First-principles data

EAM (force field) gives Al5CuNi2Ti2 in P4/mbm, no. 127 a lowest q = 0 optical phonon frequency ν_opt (minus sign if imaginary) of 38.20 cm⁻¹. PBEsol predicts that Co2Ga2Sr in P4/nmm, no. 129 has a lowest q = 0 optical phonon frequency ν_opt (minus sign if imaginary) of 69.97 cm⁻¹. PBEsol predicts that HgZn4S2Te3 in Cm has a lowest q = 0 optical phonon frequency ν_opt (minus sign if imaginary) of 25.21 cm⁻¹. MACE-MPA-0 (machine-learned potential) gives KO5RuSr2 in Immm, no. 71 (remark: not the ground state) a lowest q = 0 optical phonon frequency ν_opt (minus sign if imaginary) of 60.00 cm⁻¹.